First-principles data

compound & system & theory & remark & result \\
\hline
α-Ge & $\mathrm{O_{i}}$-$\mathrm{N_{Ge}}$ associate, at the measured lattice, charge 0, C1 symmetry, atom: the defect's O, with 2 Ge as neighbours & r²SCAN & the cell may be too small & on-site force constant along the stiffest axis (all other atoms fixed) 37.4 eV/Å²; on-site IFC (intermediate axis, other atoms fixed) 7.17 eV/Å²; on-site IFC (softest axis, other atoms fixed) 1.03 eV/Å² \\
rhenium-doped 2H-MoS$_{2}$ (P63/mmc) at a doping level of 5.8×10²⁰ atoms/cm³ (3.12% Mo-site substitution) & periodically doped bulk layered solid, neutral dopants, cell held at the pristine r2SCAN+rVV10 size and shape, no spin-orbit interaction & r2SCAN on r2SCAN+rVV10 geometries & not checked against measurements & dopant scattering strength for electrons 0.01 eV from the band edge at scattering vector 1.14 Å⁻¹, as rms matrix element times cell volume 120 eV Å³ \\
Sn at the coincidence interface of Ru(0001) with Ta-terminated WC-type TaN(0001) & substituting on the most open Ru site, one solute atom per 1.01 nm², matched at 16:13 surface cells, rotated by 13.9°, TaN strained by 2.2% and 2.2% & r²SCAN & not checked against measurements; an idealized interface, with no sites tried inside the TaN & segregation energy from substitutional solution in bulk ruthenium (negative when the solute is bound) -0.46 eV \\
added Ti atom in a-AlN & energetically preferred site of each cell, arithmetic mean over cells & PBEsol on r2SCAN geometries & not checked against measurements; a learned potential made the glass; this method may prefer other sites; an electronic state is unsure & transition level ε(+/0) measured from the VBM 1.84 eV \\
monoclinic (P21/c) HfO2 with Sc on 6.25% of the cation sites and W on 3.12% of the cation sites & stress-free, one quasi-random Hf29Sc2WO64 cell & HSE06 on r2SCAN+rVV10 geometries & not checked against measurements & highest occupied electronic level measured from that of the polar Pca2_1 structure, with energies lined up at the anions 0.04 eV; conduction band minimum relative to that of the polar Pca21 phase (aligned at the anions) -0.10 eV \\
bare (0001)-oriented ruthenium surface & ordered monolayer of the phosphonic acid C18H39O3P (R-PO(OH)2 → RPO3H* + ½ H2, R = octadecyl), 3.97 molecules per square nanometre, with 1 in the computational cell & rev-vdW-DF2 & this kind of calculation missed its lab check; such tilts were far too large & chain tilt angle from the surface normal 47 degrees \\
reaction of adsorbed Al(CH$_{3}$)$_{3}$ with adsorbed WOF$_{4}$ to form adsorbed Al(CH$_{3}$)$_{3}$F and WOF$_{3}$ on W(110) & - & optB88-vdW//rev-vdW-DF2 & this method puts whole depositions too far uphill; a pose with a barely broken bond is lower & ΔE$_{rxn}$ (species adsorbed separately) -0.67 eV \\
reaction of Al(CH$_{3}$)$_{2}$Cl with PH$_{3}$ to form Al(CH$_{3}$)$_{2}$(PH$_{2}$) and HCl in the gas phase & - & r2SCAN-D4//ωB97X-D3(BJ) & - & ΔH$_{rxn}$ at 298 K 123.7 kJ/mol \\
bare (110)-oriented molybdenum surface & ordered monolayer of the alcohol C10H5F17O (R-OH → RO* + ½ H2, R = 1H,1H,2H,2H-perfluorodecyl), 2.86 molecules per square nanometre, with 1 in the computational cell & optB88-vdW on rev-vdW-DF2 geometries & this kind of calculation missed its lab check; such changes were mostly too negative; noisy by about 0.05 eV & Φ$_{coated}$ − Φ$_{uncoated}$ -0.67 eV \\
fluorinated ($\bar{1}$11) face of monoclinic-phase HfO$_{2}$ carrying 18.3 fluorine atoms per square nanometer & F atom (bonded to C; one of 2 alike) of intact adsorbed CHF3, θ = 0.76 nm⁻² & r2SCAN ΔSCF on r2SCAN+rVV10 geometries & its lab check passed, but had no case like this; the surface is metastable, as it has a lower form & F 1s binding energy (referenced to the vacuum level of the adsorbate-free surface, calibrated to one measured line) 694.41 eV \\
a shorted capacitor of tetragonal (P4mm) PbZr0.5Ti0.5O3 (001) between Ni-ended NiAl(001) electrodes & 16 cation planes thick, ending in (Zr,Ti)O2 below and PbO above, ordered alloy, CsCl-type NiAl strained to fit the film, abrupt single-domain model, polarized away from the top interface, at the interface that the polarization points toward & r2SCAN+rVV10 & not checked against measurements & number of contacts from film Ti to electrode Al, normalized by interface area 3.1 per nm²; shortest Ti(film)–Al(electrode) distance 3.20 Å; mean interfacial bond length between film Ti and electrode Al 3.20 Å \\
freestanding ZrO$_{2}$ membrane with (011) faces and 8 cation layers, derived from the polar oIII polymorph (Pca2_1) & polarization along c, fluorine substituted for oxygen 2:1 on both surfaces, 3 O replaced per surface per 38 Å² cell & LDA on r2SCAN+rVV10 geometries & not checked against measurements; includes the effect of the field from its faces' net charge; the bare film is only metastable & total-energy change per oxygen atom of the bare film replaced by 2 F, with uptake of HF and release of H$_{2}$O (exothermic if negative) -2.126 eV \\
AlF$_{3}$ (amorphous) & ligand transfer F* + Hacac → acac* + HF, which hands acac to a top Al atom (originally bonded to 5 F), 1.39 nm² supercell & transition-state theory on r2SCAN+rVV10 & this method missed its lab check on barriers; a higher saddle may lie on the way; a lower path may exist; one site of one small amorphous model; the barrier may be largely the molecule's release from another site; the products lie above the transition state & log10(k/s⁻¹) from the adsorbed state at 150 °C -6.0; log10(k/s⁻¹) from the adsorbed state at 250 °C -2.3; log10(k/s⁻¹) from the adsorbed state at 350 °C 0.3 \\
bare GaN(10$\bar{1}$0) surface & C atom (bonded to O, and to N and Ga of the surface) of intact adsorbed CO, θ = 1.01 nm⁻² & PBEsol ΔSCF on r2SCAN+rVV10 geometries & not checked against measurements & C 1s BE shift (reference: C attached to O in CO vapor) -4.82 eV \\
corundum (Al$_{2}$O$_{3}$) & $\mathrm{Ge_{Al}}$, total magnetization (μB): 1 for q = -2, 0 for q = -3 & HISS & one charge is never the lowest (negative U); such values missed their lab check & vertical photoionization energy for electron emission from charge state -3 2.74 eV; E$_{em}$ for hole capture at q = -3 (vertical, if radiative) 6.70 eV \\
SiH$_{2}$I$_{2}$ on hydroxylated w-ZnO(0001) with 5.6 bridge-bonded OH per nm² & molecular adsorption, coverage 0.92 nm⁻² & ωB97M-V//r2SCAN+rVV10 & not checked against measurements; the slab has an unscreened polarization field; at best metastable, as a reacted form is lower in r2SCAN+rVV10; a bond of the surface opens & binding energy to the surface (negative if bound) -1.74 eV \\